DFT results

CrRh3 (Pm-3m, #221), platinum replacing rhodium (Pt_Rh), with 16.7% platinum by r2SCAN => electronic DOS in a window of about ±0.4 eV centered on the Fermi energy 1.033 states/eV per atom, spin polarization near the Fermi level 28.97 %, net magnetic moment of the simulation cell (spin only) 3.641 Bohr magnetons, largest on-site spin moment 2.812 Bohr magnetons
Ag8Cu (P-3m1, #164), neutral vacancy on the copper sublattice (V_Cu), supercell size: 36 atoms by HSE06 => electronic DOS in a window of about ±0.4 eV centered on the Fermi energy 0.232 states/eV per atom
CaIrO3 (P6_322, #182), gallium replacing iridium (Ga_Ir), 1 in every 6 substituted by r2SCAN+SOC => electronic DOS in a window of about ±0.4 eV centered on the Fermi energy 0.370 states/eV per atom
Ti2In5 (P4/mbm, #127) by PBEsol => electronic DOS in a window of about ±0.4 eV centered on the Fermi energy 0.668 states/eV per atom
MnIr2Co (P4/mmm), Cr substituting for Mn, 1 in 8 by r2SCAN+rVV10 (remark: doubtful: the run may have ended in a false, metastable or unconverged electronic or spin state) => electronic DOS in a window of about ±0.4 eV centered on the Fermi energy 1.010 states/eV per atom, spin polarization near the Fermi level 14.61 %, net magnetic moment of the simulation cell (spin only) 40.28 Bohr magnetons, largest on-site spin moment 3.452 Bohr magnetons
ZrCuGeAs (P4/nmm, #129) by SOGGA => electronic DOS in a window of about ±0.4 eV centered on the Fermi energy 0.226 states/eV per atom
Sr3AuSn3 (P-1, #2), neutral vacancy on the tin sublattice (V_Sn) (next to 1 Au and 1 Sn), supercell size: 28 atoms by r2SCAN => electronic DOS in a window of about ±0.4 eV centered on the Fermi energy 0.305 states/eV per atom
Sc6In2N (Fm-3m, #225), neutral vacancy on the nitrogen sublattice (V_N), supercell size: 36 atoms by optB88-vdW => electronic DOS in a window of about ±0.4 eV centered on the Fermi energy 0.994 states/eV per atom
ZrAuGa (Pnma, #62) by r2SCAN => electronic DOS in a window of about ±0.4 eV centered on the Fermi energy 0.350 states/eV per atom
Mg3Y3CuZnAl (P-6, #174) by r2SCAN+SOC => electronic DOS in a window of about ±0.4 eV centered on the Fermi energy 0.698 states/eV per atom
WFe4Zn (F-43m) by r2SCAN+rVV10 => electronic DOS in a window of about ±0.4 eV centered on the Fermi energy 0.594 states/eV per atom, spin polarization near the Fermi level 18.35 %, largest on-site spin moment 2.283 Bohr magnetons
WAs2 (C2/m, #12), iridium replacing tungsten (Ir_W), 1 in every 12 substituted by rev-vdW-DF2 => electronic DOS in a window of about ±0.4 eV centered on the Fermi energy 0.416 states/eV per atom
PdAg (P-6m2, #187), neutral silver-on-palladium antisite (Ag_Pd), supercell size: 36 atoms by r2SCAN => electronic DOS in a window of about ±0.4 eV centered on the Fermi energy 0.433 states/eV per atom
BaRuRhP2 (I-4m2, #119), neutral boron interstitial (B_i), supercell size: 25 atoms by HISS => electronic DOS in a window of about ±0.4 eV centered on the Fermi energy 0.230 states/eV per atom
Ca2PtGe3 (P6/mmm, #191), lanthanum replacing calcium (La_Ca) (next to 8 Ge and 4 Pt), 1 in every 8 substituted by HSEsol => electronic DOS in a window of about ±0.4 eV centered on the Fermi energy 0.227 states/eV per atom
CoTe (P4/nmm, #129) by r2SCAN+rVV10+SOC => electronic DOS in a window of about ±0.4 eV centered on the Fermi energy 0.838 states/eV per atom
Sn2Cd2PbSeTe4 (Cmmm, #65) by mBEEF => electronic DOS in a window of about ±0.4 eV centered on the Fermi energy 0.154 states/eV per atom
IrAl5 (I4/mcm), neutral H interstitial, 24-atom cell by HSE06 => electronic DOS in a window of about ±0.4 eV centered on the Fermi energy 0.192 states/eV per atom
Ca2MnGaO5 (Cm, #8), phosphorus replacing oxygen (P_O) (next to 1 Ga), 1 in every 20 substituted by LDA => electronic DOS in a window of about ±0.4 eV centered on the Fermi energy 0.091 states/eV per atom, spin polarization near the Fermi level 93.89 %, net magnetic moment of the simulation cell (spin only) 15 Bohr magnetons, largest on-site spin moment 3.846 Bohr magnetons
CoAl3 (P6_3/mmc, #194), neutral aluminum-on-cobalt antisite (Al_Co), supercell size: 32 atoms by OFR2 => electronic DOS in a window of about ±0.4 eV centered on the Fermi energy 0.330 states/eV per atom
theta-TaN by LDA => electronic DOS in a window of about ±0.4 eV centered on the Fermi energy 0.074 states/eV per atom, shear modulus (VRH average) 270.2 GPa, Hill Young's modulus EH 658.4 GPa, elastic stiffness constant C11 711.6 GPa, elastic stiffness constant C12 237.4 GPa, elastic stiffness constant C13 175.4 GPa; vs experiment: TaN (hexagonal): Young's modulus 590 GPa
Sc3Co2Zn3 (P31m, #157), aluminum replacing zinc (Al_Zn), 1 in every 9 substituted by vdW-DF-cx => electronic DOS in a window of about ±0.4 eV centered on the Fermi energy 0.805 states/eV per atom
BiNiF6 (R-3), Mn substituting for Ni, 1 in 4 by PBEsol => electronic DOS in a window of about ±0.4 eV centered on the Fermi energy 0.454 states/eV per atom, spin polarization near the Fermi level -6.61 %, largest on-site spin moment 2.539 Bohr magnetons
Nb2W2SeTe7 (P3m1, #156) by LDA => electronic DOS in a window of about ±0.4 eV centered on the Fermi energy 0.505 states/eV per atom
ZrTi4NbN6 (P2/m, #10) by PBEsol => electronic DOS in a window of about ±0.4 eV centered on the Fermi energy 0.444 states/eV per atom
PdAuAg6 (P-6m2, #187), copper replacing gold (Cu_Au), 1 in every 6 substituted by PBEsol => electronic DOS in a window of about ±0.4 eV centered on the Fermi energy 0.272 states/eV per atom
TaNbW6 (P4/mmm), neutral Ta vacancy, 32-atom cell by r2SCAN => electronic DOS in a window of about ±0.4 eV centered on the Fermi energy 0.517 states/eV per atom
YZrCu4Si4 (P4/mmm, #123), iron replacing copper (Fe_Cu), with 12.5% iron by HSE06 => electronic DOS in a window of about ±0.4 eV centered on the Fermi energy 0.205 states/eV per atom, spin polarization near the Fermi level -11.22 %, largest on-site spin moment 2.307 Bohr magnetons
AuSn3Sb (P1, #1) by AM05 => electronic DOS in a window of about ±0.4 eV centered on the Fermi energy 0.450 states/eV per atom
In3Ga3AsSb5 (Cm, #8), neutral interstitial indium (In_i), supercell size: 36 atoms by r2SCAN => electronic DOS in a window of about ±0.4 eV centered on the Fermi energy 0.123 states/eV per atom
Pt4S3Se3Te2 (P1, #1), antimony replacing tellurium (Sb_Te) (site 1 of 2), 1 in every 4 substituted by rVV10 => electronic DOS in a window of about ±0.4 eV centered on the Fermi energy 0.376 states/eV per atom
W3Mo (Fm-3m, #225) by BEEF-vdW (remark: doubtful) => electronic DOS in a window of about ±0.4 eV centered on the Fermi energy 0.569 states/eV per atom